Simulation summary

tetragonal NbK₂FrO₄ [I4̄2m, #121] by DFT-PBEsol -> electron band mass 0.51 m₀
tetragonal Rh₂MoMg [P4/mmm, #123], neutral rhodium vacancy defect (Vac_Rh), 32-atom supercell by DFT-PBEsol -> density of states within about 0.4 eV of the Fermi energy 0.681 states/eV per atom
trigonal TaHf₂S₅Te [P3m1, #156] by HSE06+D3(BJ) -> density of states within about 0.4 eV of the Fermi energy 0.269 states/eV per atom
RuNi7 [Fm-3m], Ir substituting for Ru, 1 in 4 by DFT-PBEsol -> density of states within about 0.4 eV of the Fermi energy 1.617 states/eV per atom, spin polarization near EF -35.92 %, net spin magnetisation per cell 15.91 μB, largest local spin magnetic moment μ_spin 0.794 μB
orthorhombic GaInPAs (1 0 0) surface [Pmm2, #25], 10.1 Å slab by DFT-r2SCAN -> E_vac − E_CBM 4.1 eV
Pd2Ni2AsP [P4mm] by DFT-PBEsol -> density of states within about 0.4 eV of the Fermi energy 0.630 states/eV per atom, Voigt–Reuss–Hill shear modulus 15.84 GPa, modulus of elasticity (Hill average) 46.15 GPa, C11 195.4 GPa, C12 165.3 GPa, C13 158.9 GPa
monoclinic Sn₂Ge₃ [Cm, #8] by DFT (LDA) -> density of states within about 0.4 eV of the Fermi energy 0.090 states/eV per atom
corundum-type vanadium trioxide, vanadium-site molybdenum (Mo_V), 1 out of 16 by DFT-r2SCAN (remark: doubtful) -> length of lattice vector a 4.963 Å, c lattice constant 14.13 Å, average distance from the impurity site to the 6 nearest atoms 2.080 Å, per-atom volume change ΔV/V0 0.420 %
ringwoodite (magnesium orthosilicate) by r²SCAN+D4 -> calculated widest DOS gap near the Fermi level EF 6.035 eV, calculated HOMO-LUMO gap 6.035 eV; vs experiment: Mg2SiO4 (forsterite, Pnma): band gap = 8.7 eV (300 K, normal-incidence specular reflectance)
V4SbSe8 [F-43m], (001) surface, 5.1 Å film by DFT-HSE06 (remark: doubtful: it includes the strain energy of another functional's geometry) -> surface energy per unit area 0.1 J m⁻²
hexagonal FeZr₅Sb₃ [P6₃/mcm, #193], iron-site cobalt (Co_Fe), 1 out of 4 by DFT-r2SCAN -> density of states within about 0.4 eV of the Fermi energy 0.604 states/eV per atom, spin polarization near EF 2.54 %, largest local spin magnetic moment μ_spin 2.423 μB
Na2CdTiO4 [I-4] by DFT-r2SCAN -> formation energy per atom -2.3 eV/atom
Ti5Sn3 [P63/mcm], Bi substituting for Ti (8-fold site), 1 in 20 by DFT-PBEsol -> density of states within about 0.4 eV of the Fermi energy 0.955 states/eV per atom
tetragonal Rh₄SrP₃ [P4/mmm, #123], phosphorus-site selenium (Se_P) (4-fold site), 1 out of 12 by rev-vdW-DF2 -> density of states within about 0.4 eV of the Fermi energy 0.391 states/eV per atom
monoclinic AuLaO₃ [P2₁/m, #11], gold-site magnesium (Mg_Au), 1 out of 6 by r²SCAN+rVV10 (remark: doubtful: it includes the strain energy of another functional's geometry) -> ΔE_sub -3.2 eV
trigonal In₃AgLa₂ (112̄0) surface [P3m1, #156], 7.3 Å slab by DFT-HSE06 -> calculated Eg 0.0 eV
Nb2W2O11 [R-3m], sheet, 2 layers by r²SCAN+D3(BJ) -> calculated minimum direct band gap 2.832 eV
orthorhombic Ba₃SiCl₂ (1 0 0) surface [Immm, #71], 4.7 Å slab by HSEsol -> ionization energy 2.3 eV
monoclinic Ni₈Co₃ [C2/m, #12] by DFT-PBEsol -> length of lattice vector a 7.786 Å, lattice parameter b 3.451 Å, c lattice constant 8.801 Å, density 9.389 g/cm3, mean NN distance 2.434 Å, β (conventional cell) 104.8 °
trigonal BiCaSbO₆ [P312, #149] by DFT-r2SCAN -> hole effective mass mh* harmonically averaged over directions 3.504 m₀, ΔE_mix vs. P3̄1m CaBi₂O₆ and P3̄1m CaSb₂O₆ 5.244 meV per atom
monoclinic PdGeSe₃ [C2/m, #12] by vdW-DF-cx -> volume 24 Å³/atom
tetragonal PdSrTe (1 1 0) surface [I4₁md, #109], 14.1 Å slab by DFT-r2SCAN -> ionization energy 3.7 eV
CsBrF6 [R-3m], (11-20) surface, 8.6 Å film by r²SCAN-L (remark: doubtful: it includes the strain energy of another functional's geometry) -> surface energy per unit area 0.1 J m⁻²
orthorhombic Ag₂GeSTe₂ (1 0 0) surface [Cmc2₁, #36], 6.5 Å slab by r²SCAN+SOC (remark: doubtful: it includes the strain energy of another functional's geometry) -> surface energy per unit area 0.1 J m⁻²
rhombohedral Zr₂HfSrN₄ [R3m, #160] by vdW-DF3-opt1 -> density of states within about 0.4 eV of the Fermi energy 0.243 states/eV per atom
hexagonal MnK₆Te₄ [P6₃mc, #186], neutral tellurium vacancy defect (Vac_Te) (7-fold site), 44-atom cell, chemical potentials of the pure elements by DFT-PBEsol -> defect formation enthalpy ΔHf 3.7 eV
rhombohedral Zn₂AgSc₄Mg (112̄0) surface [R3̄m, #166], 4.8 Å slab by HSEsol -> calculated Eg 0.0 eV
tetragonal Tl₂FrCl₃ [I4/mmm, #139], neutral francium vacancy defect (Vac_Fr), 30-atom cell, chemical potentials of the pure elements by SOGGA -> defect formation enthalpy ΔHf 4.0 eV
tetragonal Au₅Pt₄ [I4/mmm, #139] by SevenNet-l3i5 (machine-learned potential) -> Voigt–Reuss–Hill shear modulus 24.89 GPa, modulus of elasticity (Hill average) 71.33 GPa, C11 212.3 GPa, C12 150.7 GPa, C13 170.0 GPa, C33 192.6 GPa
monoclinic Bi₃Y₆TeSe₂ (0 1 0) surface [C2/m, #12], 6.4 Å slab by DFT-HSE06 -> calculated Eg 0.0 eV
Ti5S4 [I4/m] by DFT-r2SCAN -> formation energy per atom -1.4 eV/atom
Ca4MgAg [P4/mmm] by rMS-RPBEl -> density of states within about 0.4 eV of the Fermi energy 0.851 states/eV per atom